First-principles data

Y3CuGeSe7 (space group P63) by perturbation theory (r²SCAN) => electronic permittivity, as AMSET was given it 8.5
triclinic CuV2O6 (space group P-1) by r²SCAN+U with independent particles and r²SCAN+U's gap, where absorption reaches 1 per μm (remark: by direct transitions alone, 0.49 eV above the indirect gap) => photon energy at which absorption reaches 1 per μm 2.45 eV
monoclinic Ti9GeO20 (space group C2/m), (10-1) surface by r²SCAN => ionization potential 7.7 eV
orthorhombic ThHf4N6 (space group Cmcm) by r²SCAN+rVV10 => width of the clear window above the lowest plasmon 0.00 eV, width of the hyperbolic range of photon energy 0.00 eV, chroma C* 30, lightness L* 46, redness a* 29, yellowness b* -7
hexagonal LuIrSn (space group P-62m), gap: HSE06 by an index that was given by hand (remark: with an index that was given by hand) => mask's difference in best focus between two pitches 7.5 nm, thickness for an optical density of 3 at 193 nm 64 nm, contrast of the mask's dense lines 95.8 %, film's refractive index n at 193 nm 1.55, film's extinction coefficient k at 193 nm 1.70
monoclinic Y6Pt2C (space group P21/c), temperature: 300 by Boltzmann equation in PET-OMat, on a structure that the potential relaxed and DFT didn't (remark: without scattering by electrons; metallic, and in good metals electrons carry most of the heat; the lattice part leaves out scattering by electrons, so may be too high) => lattice thermal conductivity along b at 300 K by the Boltzmann equation in a learned potential 0.95 W/(m K), lattice thermal conductivity along c at 300 K by the Boltzmann equation in a learned potential 0.92 W/(m K)
double perovskite Ba2LuTaO6 by r²SCAN+U => net moment 0.0 μB per atom
tetragonal Cu2BeSnS4 (space group I-42m) by HSE => calculated least direct gap 1.17 eV, calculated band gap with spin-orbit coupling 1.17 eV
ilmenite NaSbO3 (space group R-3) by r²SCAN+rVV10 => lattice thermal conductivity in its best direction at 300 K by the Boltzmann equation in r2SCAN 12.76 W/(m K)
orthorhombic perovskite ScAlO3, (121) surface by r²SCAN => surface energy 1.7 J/m²
alpha-GaAsO4 by HSE => calculated least direct gap 5.49 eV
orthorhombic LaScS3 (space group Pnma), element: La by r²SCAN, harmonic => lowest optical phonon at Γ (negative if imaginary) by r2SCAN 55 cm⁻¹, highest phonon at Γ without the LO shift by r2SCAN 357 cm⁻¹, lowest phonon among the waves that double the cell (negative if imaginary) by r2SCAN 43 cm⁻¹, most imaginary phonon (negative, or 0 if there is none) by r2SCAN 0 cm⁻¹, top of the phonon spectrum by r2SCAN 388 cm⁻¹, mean phonon frequency by r2SCAN 196 cm⁻¹
tetragonal Nb4NiSi (space group P4/mcc), (001) surface, treated as non-magnetic by r²SCAN => surface energy 2.7 J/m²
orthorhombic ZnBeO2 (space group Pna21), temperature: 300 by Boltzmann equation in r²SCAN => mean lattice thermal conductivity in r2SCAN at 300 K 22.98 W/(m K), lattice thermal conductivity in its worst direction at 300 K by the Boltzmann equation in r2SCAN 20.71 W/(m K), ratio of the best direction's lattice thermal conductivity to the worst's at 300 K by the Boltzmann equation in r2SCAN 1.17, mean width of the phonons, as a share of their frequency, in r2SCAN at 300 K 0.9 %, share of the lattice thermal conductivity that is tunnelling between modes at 300 K by the Boltzmann equation in r2SCAN 1.62 %
monoclinic Sr3Ni4As4 (space group C2/m) by GGA-PBEsol (remark: relaxed again into space group Immm) => resistivity at 300 K 68 μΩ cm
rhombohedral CaFeO2 (space group R-3m) by PBEsol+DMFT at 600 K with no U on the anions => photon energy at which an insulator's absorption reaches 5 per μm by DMFT 3.3 eV, absorption coefficient at 633 nm by DMFT 0.0 per μm, reflectance at 633 nm by DMFT 13 %, gap of the paramagnet in DMFT's optics 2.1 eV, solar absorptance of an insulator's 200 nm film by DMFT 7 %